Task: estimate the r²SCAN result for As on Ga's site near the interface of HfO2 on GaAs(110) (4.9 Å into the GaAs from interface 2, the lower (110) face of GaAs against HfO2, at a site bonded to 4 As) (remark: one site in one model; the same calculation in HSE06 missed its lab check).
Answer: transition level above valence band of GaAs (+2/+1) 0.00 eV and transition level above valence band of GaAs (+1/0) 0.39 eV